- gas-phase dissociative electron attachment e⁻ + tBu-dad → (CH3)3CNCHCHN⁻ + tBu, parent molecule: 1,4-di-tert-butyl-1,4-diazabutadiene: B2GP-PLYP-D3(BJ)//ωB97X-D3(BJ) (remark: not checked against measurements) minimum energy thermochemically required for the reaction at 0 K 2.17 eV
- gas-phase ion-pair formation e⁻ + GeCl4(py) → GeCl3(py)⁺ + Cl⁻ + e⁻, py: pyridine: r2SCAN-D4//ωB97X-D3(BJ) (remark: not checked against measurements) minimum energy thermochemically required for the reaction at 0 K 5.57 eV
- the gas-phase dissociative electron attachment e⁻ + Si(NCO) → Si⁻ + NCO: PBE0-D3(BJ)//ωB97X-D3(BJ) (remark: not checked against measurements) minimum energy thermochemically required for the reaction at 0 K 3.26 eV
- the gas-phase dissociative electron attachment e⁻ + PdCpF → PdF + Cp⁻: PBE0-D3(BJ)//ωB97X-D3(BJ) (remark: not checked against measurements; a ground state's spin is unsure) minimum energy thermochemically required for the reaction at 0 K 0.55 eV
- RhCl(CO)⁻ formation from gaseous RhCl(CO)$_{2}$ by electron-induced dipolar dissociation with loss of CO⁺: r2SCAN-D4//ωB97X-D3(BJ) (remark: not checked against measurements) minimum energy thermochemically required for the reaction at 0 K 13.26 eV
- dipolar dissociation (DD) channel e⁻ + RuO$_{3}$ → O⁻ + [RuO$_{2}$]⁺ + e⁻ (gas phase): r2SCAN-D4//ωB97X-D3(BJ) (remark: not checked against measurements) minimum energy thermochemically required for the reaction at 0 K 13.09 eV
- gas-phase ion-pair formation e⁻ + GaMe(iBu) → GaMe⁺ + iBu⁻ + e⁻: r2SCAN-D4//ωB97X-D3(BJ) (remark: not checked against measurements) minimum energy thermochemically required for the reaction at 0 K 9.10 eV
- gas-phase ion-pair formation e⁻ + WCpH2 → WH2⁺ (rearranged) + Cp⁻ + e⁻: B2GP-PLYP-D3(BJ)//ωB97X-D3(BJ) (remark: not checked against measurements; a ground state's spin is unsure) minimum energy thermochemically required for the reaction at 0 K 10.90 eV
- the gas-phase dissociative ionization e⁻ + AlBr3(OMe2) → AlBr3 + Me2O⁺ + 2 e⁻: PBE0-D3(BJ)//ωB97X-D3(BJ) (remark: not checked against measurements) minimum energy thermochemically required for the reaction at 0 K 10.89 eV
- gas-phase dissociative ionization e⁻ + SnEt3 → SnEt2⁺ + C2H5 + 2 e⁻: B2GP-PLYP-D3(BJ)//ωB97X-D3(BJ) (remark: not checked against measurements) minimum energy thermochemically required for the reaction at 0 K 8.82 eV
- gas-phase dissociative ionization e⁻ + RhCp(C2Me2)(CO) → RhCp(CO) + MeC≡CMe⁺ + 2 e⁻, C2Me2: 2-butyne: r2SCAN-D4//ωB97X-D3(BJ) (remark: not checked against measurements; a ground state's spin is unsure) minimum energy thermochemically required for the reaction at 0 K 11.05 eV
- electron-induced cleavage of a free Cr(CO)$_{5}$ molecule into neutral Cr(CO)$_{4}$, the CO⁺ fragment ion and 2 outgoing electrons: ωB97M-V//ωB97X-D3(BJ) minimum energy thermochemically required for the reaction at 0 K 15.75 eV